compound, symmetry, system, theory, remark, result
Al3Fe4Mn, P4/mmm, -2% uniaxial strain along [001], DFT (LDA), doubtful, electronic density of states near the Fermi level (within about 0.2 eV) 0.929 states/eV per atom; near-EF spin polarization 59.53 %; largest single-site spin moment (m_max) 1.459 μB; magnetocrystalline anisotropy per atom (positive favours an easy axis over an easy plane) 0.017 meV atom⁻¹; uniaxial magnetocrystalline anisotropy constant Ku (positive for easy axis) 0.259 MJ/m³; orbital moment m_orb of the most strongly magnetic element 0.019 μB
Zn4MgSSe4, I-4m2, -, GW (G₀W₀@HSE06), -, calculated minimum direct energy gap 3.138 eV
Fe2As2N3Br3, P1, -, rVV10, -, ΔHf 0.02 eV atom⁻¹
SnZrSe2S2, P-4, -, DFT-PBEsol, -, directionally averaged hole effective mass (harmonic mean) 1.026 mₑ